Computed values

| formula | case | theory | remark | mean out-of-plane polar cation–anion displacement δz in the bulk crystal [Å] |
|---|---|---|---|---|
| a shorted capacitor of wurtzite GaN (0001) between Al(111) electrodes | 8 cation planes thick, fcc Al strained to fit the film, single domain | r2SCAN+rVV10 | not checked against measurements | 0.64 |